Computed values

According to RPBE, •Si≡(Ge,O,Si) dangling bond near the interface of the HfO2/SiO2/Si0.75Ge0.25(001) stack with the Si0.75Ge0.25 strained to Si (0.6 Å into the Si0.75Ge0.25 from interface 1, the upper (001) face of Si0.75Ge0.25 against SiO2, total charge 0, reaction: Si• + H2O → Si-OH + H) (remark: one path at one site in one model; the released atom ends up bonded, not free; an end point may not be fully relaxed; the path dips below its start; not checked against measurements) has an energy of the initial state relative to the neutral dangling bond alone and H2O in the gas of 0.52 eV. According to rev-vdW-DF2, F(ads) on the Al-terminated (100) face of NiAl (F at 1.5 at./nm², strongest binding site) has a height of F above the clean surface's top atoms of 1.88 Å, a distance from F to the nearest Al of 1.70 Å and a Bader charge of F of -0.89 e. At the rev-vdW-DF2 level, the reaction CH3O* → HCHO* + H* on Al-terminated Ni2Al3(10-11) (remark: the saddle is mainly another motion than the bond's breaking) shows a C-H distance in the transition state (breaking bond) of 2.89 Å, a magnitude of the transition state's imaginary frequency (rigid slab) of 79 cm-1, a net Bader charge on the adsorbate in the transition state of -1.24 e and a zero-point correction to the forward barrier of -0.19 eV. According to r2SCAN on r2SCAN+rVV10 geometries, one Kr atom in organosilicate glass (SiCOH) with CH3/Si = 1 (Si22C22O33H66 model) (at the minimum-energy site of one simulation cell, centre 2.09 Å from the closest atom of the guest-free glass, closest contact Kr···H = 2.81 Å) (remark: not checked against measurements; the glass is a bond-switching model) has a solution energy (from the free gas, negative if bound) of 0.08 eV. At the HSE06 on r2SCAN+rVV10 geometries level, perovskite KTaO3 with 4 Nb for Ta in 8 formula units (one quasi-random cell, stress-free, space group Cc) (remark: not checked against measurements) shows a theoretical band gap of 3.45 eV. According to hybrid DFT (HSE06), interstitial Si near the interface of HfO2/SiO2 on Si(001) (2.6 Å into the amorphous SiO2 from interface 1, the upper (001) face of Si against SiO2, bonded to 2 O at charge +2, bonded to 1 O + 2 Si at charge -2) (remark: one site in one model; the defect moves or rebonds away from this site; this method missed its lab check) has an isotropic Si-29 hyperfine coupling of the atom with the most spin (charge state -1) of -479.0 MHz. At the r2SCAN+rVV10 level, the reaction SnH4(g) → SnH3* + H* (dissociative adsorption) at the two atoms of the upper terrace's last dimer (bare Si and bare Si) on clean Si(001)-(2×1) with rebonded SB steps (surface cell area 4.73 nm²) (remark: the steps were kept buckled, though a level form with spins is lower in some methods) shows a length of the new Sn-Si bond in the product of 2.57 Å and a length of the new H-Si bond in the product of 1.49 Å. At the DFT (LDA) level, HfO2 (polar orthorhombic Pca2₁) doped with Gd on 6.25% of the cation sublattice and charge-balanced by vacancies on 1.56% of O sites (epitaxially strained to the (001) plane of the polar phase at -2% biaxial strain, in its own lowest-energy orientation, single Hf30Gd2O63 SQS) (remark: not checked against measurements) shows a shortest edge of the pseudocubic cell of 4.896 Å, a middle edge of the pseudocubic cell of 5.095 Å and a longest edge of the pseudocubic cell of 5.221 Å. According to PBEsol on r2SCAN+rVV10 geometries, a zero-bias MIM junction of FE Hf0.5Zr0.5O2(001) (Pca2_1) with Mo(110) on both sides (8 cation planes thick, ordered alloy, bcc Mo strained to fit the film, single domain, polarization counted from cubic fluorite, with Sn in place of all the outermost cations at its top interface, polarized away from the top interface) (remark: the same calculation in HSE06 missed its lab check; an interface reacted) has an electron barrier (interface that the polarization points away from) of 2.12 eV, an electron barrier (interface that the polarization points toward) of 1.27 eV, a hole barrier (interface that the polarization points away from) of 1.91 eV and a hole barrier (interface that the polarization points toward) of 2.76 eV. According to r2SCAN+rVV10//rev-vdW-DF2, the reaction 1/2 [Cu(Me-amd)]2(g) + Zn(C2H5)2(g) → Cu(s) + Zn(Me-amd)(C2H5)(g) + 1/2 C2H4(g) + 1/2 C2H6(g) (Me-amd: N,N'-dimethylacetamidinate) (remark: this method missed its lab check, putting depositions too far uphill) has an electronic reaction energy of -1.02 eV, a reaction free energy with each gas at 1 bar (200 °C) of -1.51 eV, a reaction free energy with each gas at 1 bar (300 °C) of -1.60 eV and a reaction free energy with each gas at 1 bar (400 °C) of -1.70 eV. At the rev-vdW-DF2 with HSE06 band edges level, a Bi atom occupying an Al lattice site in monoclinic Al₃N₄Y (Cm, No. 8) (ordered-alloy cell, site 2a, N coordination number 4, mean distance to these N atoms 1.96 Å, with elemental reference states as the atomic chemical potentials) (remark: not checked against measurements) shows a formation energy with Fermi level in mid gap of 4.81 eV and a most stable charge with Fermi level in mid gap of 0.00 e. According to HSE06 ΔSCF, a Si atom (bonded to 3 O at 1.63 Å and 1 Si at 2.39 Å; 1.4 Å from the defect's centre; 3.3 Å into the amorphous SiO2 from the interface) at an O vacancy (charge 0; 3.0 Å into the amorphous SiO2 from the interface) in a stack of orthorhombic Hf0.5Zr0.5O2(100) on amorphous SiO2 (remark: atoms' shifts narrowly missed their lab check; one small model of the interface; the alloy is an ordered stand-in; the frozen core made Si's shifts 12% too large in test molecules) has a core-level Si 2p binding-energy shift (relative to the mean line inside the amorphous SiO2 without the defect) of -0.84 eV. At the transition-state theory with Eckart tunneling on ωB97M-V//ωB97X-D3(BJ) level, the gas-phase oxidative addition Ru(Me-amd)2(CO) + Si2H6 → Ru(Me-amd)2(SiH3)2(CO) (Me-amd: N,N'-dimethylacetamidinate) (remark: this method missed its lab check on rates; overstated, as the saddle lies below the reactants; may be far slower at low pressure) shows a log10 of the reaction probability per collision (100 °C, high-pressure limit) of -3.4, a log10 of the reaction probability per collision (200 °C, high-pressure limit) of -3.9, a log10 of the reaction probability per collision (300 °C, high-pressure limit) of -4.3 and a log10 of the reaction probability per collision (400 °C, high-pressure limit) of -4.5. According to r2SCAN with HSE06 band edges, a Ca-on-Ce substitution (Ca_Ce) in ceria (cerium(IV) oxide) (remark: such peaks were too low in GaN) has an emission peak if radiative (electron capture at charge +1) of 1.79 eV. According to DFT (r2SCAN), the complex formed by a F-on-O substitution and a Si-on-Ge substitution (F_O–Si_Ge) in α-quartz germanium oxide (charge +1, C1 symmetry, local vibrational mode: the 8th highest of 9, in a phonon gap) (remark: its lab check passed, but had no case like this) has a harmonic wavenumber of 377 cm-1 and a harmonic wavenumber (³⁰Si in place of ²⁸Si at the defect's Si) of 375 cm-1. According to DFT (r2SCAN), an O atom (bonded to 2 Ga and 1 Zn; 2.47 Å from the defect) at an O vacancy holding two H (charge 0; as two H on metals; the missing O was bonded to 2 Ga and 1 Zn; nearest metals Ga at 1.8 Å, Ga at 1.9 Å, Zn at 2.4 Å, Zn at 2.6 Å and Ga at 3.4 Å) in amorphous gallium zinc oxide with an atomic Ga:Zn ratio of 1:1 (remark: not checked against measurements; a learned potential made the glass; includes a lasting rearrangement of the glass; with the core hole its sign may differ) has an initial-state O 1s binding-energy shift (relative to its element's mean in the defect-free film) of -0.01 eV and an initial-state O 1s binding-energy shift (relative to the same atom without the defect) of -0.18 eV. According to dielectric-dependent range-separated hybrid r2SCAN, H adatom on a freestanding TiS3 monolayer (remark: depends on the cell's size; the same atoms are lower as another defect; such values missed their lab check) has a transition level above valence band (+1/0) of 0.84 eV, a transition level below conduction band (+1/0) of 0.67 eV and a transition level relative to the vacuum level (+1/0) of -5.19 eV. According to RPBE//r2SCAN+rVV10, the reaction PH2C(CH3)3(g) → PHC(CH3)3* + H* (dissociative adsorption; PHC(CH3)3 goes to the Ga atom and H to the As atom) at two bonded surface atoms (bare Ga and bare As) on clean GaAs(111)A-2×2 (1.66 nm² cell) (remark: not checked against measurements) has an adsorption energy before reaction (negative if bound) of -0.08 eV and a reaction energy (from the separated reactants to the product) of 0.45 eV. At the rev-vdW-DF2//r2SCAN+rVV10 level, the reaction Pb* + 2 F* + 2 HNMe2(g) → Pb vacancy + Pb(NMe2)2(g) + 2 HF(g) at a top Pb atom (originally bonded to 7 F) on β-PbF2(111) (1.35 nm² cell) (remark: r2SCAN+rVV10 missed its lab check on which materials etch; may include a rearrangement of the surface; the vacancy's form may be peculiar to r2SCAN+rVV10) shows an overall reaction energy per atom removed of 4.96 eV. At the RPBE on r2SCAN geometries level, substitutional Zn on the Ta site in amorphous TaB2 (averaged over the different sites) (remark: not checked against measurements; a learned potential made the glass; only 2 sites gave a value; sites were chosen for an easy hop of the host's atom) shows a binding energy to a neighbouring Ta vacancy (positive if they attract) of 0.17 eV. At the DFT (r2SCAN) level, a Zn atom (bonded to 5 O; 3.34 Å from the defect) at an O vacancy (charge 0; the missing O was bonded to 3 In; nearest metals In at 1.7 Å, In at 2.3 Å, In at 2.5 Å, In at 3.0 Å and In at 3.2 Å) in amorphous indium zinc oxide with an atomic In:Zn ratio of 2:1 (remark: not checked against measurements; a learned potential made the glass; the structure isn't a minimum in HSE06; with the core hole its sign may differ) shows an initial-state Zn 1s binding-energy shift (relative to its element's mean in the defect-free film) of 0.14 eV and an initial-state Zn 1s binding-energy shift (relative to the same atom without the defect) of 0.04 eV. At the DD-r2SCAN level, the complex formed by a Ga-on-Al substitution and an Al vacancy (Ga_Al–V_Al) in wurtzite aluminium nitride (#186) (overall spin moment 2 μB when the defect charge is -1, 1 μB when it is -2) shows a mass-weighted displacement ΔQ between the charge states (-1/-2) of 1.24 amu^½ Å and a largest displacement of an atom between the charge states (-1/-2) of 0.12 Å. At the DFT (LDA) level, Zn+Sn co-substituted GaN in the zinc blende structure (cation site fractions: Zn 8.33%, Sn 8.33%) (0 GPa, Ga40Zn4Sn4N48 quasirandom supercell, single configuration) (remark: not checked against measurements) shows a lattice constant a of 4.499 Å. According to binary-encounter-Bethe (BEB) theory on G0W0 levels//ωB97X-D3(BJ), gaseous TiCl(NH3) (name: amminechlorotitanium) (remark: not checked against measurements; a ground state's spin is unsure) has a total electron-impact ionization cross section at 8 eV of 0.766 Å², a total electron-impact ionization cross section at 10 eV of 1.48 Å², a total electron-impact ionization cross section at 12 eV of 2.87 Å², a total electron-impact ionization cross section at 15 eV of 4.83 Å², a total electron-impact ionization cross section at 20 eV of 7.36 Å² and a total electron-impact ionization cross section at 30 eV of 10.6 Å². According to RPBE, Mg6/Mo(110) (adsorption only, no surface reaction) (remark: the same calculation in r2SCAN+rVV10 missed its lab check; a larger cell may hold a lower, longer shape) has an energy of the heaped or upright form less the flat-lying form of 1.20 eV. At the ωB97M-V//r2SCAN+rVV10 level, the etch step *Ga + *NH2 + HF(g) + HF(g) → *Ga-F + HF(g) + NH3(g) (HF turning NH2 into NH3, with a second HF as the proton's relay) on GaN(0001) surface with 3/4 ML NH2 and 1/4 ML NH3 atop the surface Ga atoms (surface unit cell of 1.05 nm²) (remark: not checked against measurements; a barrierless path may exist; a higher saddle may lie on the way; the polar slab has an unscreened field; the saddle covers only a later part of the step) shows an activation barrier (from the start of the path) of 1.36 eV and a transition-state energy (relative to the separated reactants) of -0.21 eV. At the DD-r2SCAN level, the complex formed by a Be-on-Ga substitution and an As vacancy (Be_Ga–V_As) in CuAu-type GaInAs2 (ordered alloy, lowest-energy configuration for each charge state) (remark: one charge would lose its carrier to a band; not checked against measurements) shows a transition level above valence band (+2/0) of -0.04 eV, a pressure coefficient of the transition level's height above the valence band (+2/0) of -106 meV/GPa and a pressure coefficient of the transition level's depth below the conduction band (+2/0) of 205 meV/GPa. At the rev-vdW-DF2 level, the reaction BHF2* → BF2* + H* on Rh(111) (remark: this method missed its lab check; no saddle, as the path falls straight to the products; a reactant or product has no intact minimum) shows an energy of the proposed path's top relative to the gas-phase reactant of -0.10 eV. At the hybrid DFT (HSE06) level, an O atom (bonded to 1 Ga at 1.81 Å, 1 In at 2.06 Å and 1 Zn at 2.08 Å; 4.4 Å from the defect's centre; 4.9 Å into the amorphous InGaZnO4 from the interface) at a Ga vacancy with added 2 H (charge +1; 2.0 Å into the amorphous InGaZnO4 from the interface) in a stack of bilayer of a-Al2O3 on top of a-InGaZnO4 (remark: one small model of the interface; includes a wider rearrangement of the stack) shows an intrinsic-atomic-orbital (IAO) charge of O (ground state) of -0.95 e. According to binary-encounter-Bethe (BEB) theory on G0W0 levels//ωB97X-D3(BJ), gaseous SiMe (name: methylsilicon) (remark: this method missed its lab check) has a peak total electron-impact ionization cross section of 7.65 Å². At the hybrid DFT (HSE06) level, the complex formed by a Ge-on-Al substitution and a Mg-on-Al substitution (Ge_Al–Mg_Al) in alpha-aluminium oxide (#167) (charge -1, spin 1/2, about C3 symmetry, nucleus: Mg with 6 O at 1.95 to 2.11 Å, part of the defect, 2.72 Å from the atom with the most spin) (remark: this charge is never the stable one; the isotropic part lacks core polarization) shows a principal ²⁵Mg hyperfine value (smallest in size) of 0.17 MHz, a principal ²⁵Mg hyperfine value (middle in size) of 0.49 MHz and a principal ²⁵Mg hyperfine value (largest in size) of 0.49 MHz. At the rev-vdW-DF2 level, the reaction SiH3Cl* → SiH3* + Cl* on Co/Si-terminated CoSi(100) precovered with 3.2 Me-amd per nm² (1.56 nm² cell, Me-amd: N,N'-dimethylacetamidinate) (remark: this method missed its lab check on clean surfaces' barriers; the layer has a lower arrangement that the search missed) shows an energy of the transition state relative to the gas-phase reactant of 0.07 eV.